First-principles data

Cl on the Al site at the coincidence interface between IrAl(110) and O-terminated α-quartz SiO$_{2}$(0001), one solute per 1.27 nm² of interface, lattice-matched at 10:6 surface cells with a 0° twist, mismatch strain of 1.4% and -0.6% taken up by SiO$_{2}$
functional: r2SCAN meta-GGA
remark: not checked against measurements; an idealized interface, with no sites tried inside the SiO2; the partner has distorted; the host has moments that may be an artifact; a lower, rearranged form isn't counted; the conductor would break within itself first; the fracture surfaces are metastable; the bare oxygen-rich face may have a lower form
energy to move a solute from a substitutional site in bulk IrAl to the IrAl fracture surface (negative if bound): -7.13 eV